CH3CO(ads) → CH3C(ads) + O(ads) on Al-terminated NiAl(100) by rev-vdW-DF2 (remark: not checked against measurements) → reaction energy with each species adsorbed separately -0.73 eV
reaction Al(N(CH3)2)I2* → AlI2* + N(CH3)2* on Al/Cu-terminated η2-CuAl(001) (axes b < c < a) by RPBE//rev-vdW-DF2 (remark: this method puts whole depositions too far uphill) → reaction energy with each species adsorbed separately 0.45 eV
glassy SiO_x at x = 1.75 (Si40O70 structural model), reaction Si-O + HBr → Si-Br + H-O of one molecule with one Si-O bond, for one representative 1.63 Å Si–O bond, attacked Si coordinated by 4 O, leaving O by 2 Si, Si–O–Si angle 137° by r2SCAN on r2SCAN+rVV10 geometries (remark: the same calculation in r2SCAN+rVV10 missed its lab check on reaction energies; the glass is a bond-switching model) → reaction energy ΔE referenced to the isolated molecule and the bare glass, negative if favorable 1.76 eV
amorphous SiO2 of ordinary density, built by bond switching, reaction Si-O + HCl → Si-Cl + H-O of one molecule with one Si-O bond, mean over 3 typical bonds by PBE0-D3(BJ) on r2SCAN+rVV10 geometries (remark: the same calculation in r2SCAN+rVV10 missed its lab check on reaction energies; the glass is a bond-switching model; at some sites the attacked bond doesn't fully break) → reaction energy ΔE referenced to the isolated molecule and the bare glass, negative if favorable 1.16 eV